Within DFT-LDA, the O_{i}[0] defect in Cs4O5At in I4 (30-atom cell, from the pure elements) (remark: doubtful: it includes the strain energy of another functional's geometry) is found to have a defect formation enthalpy ΔH_f of 2.02 eV.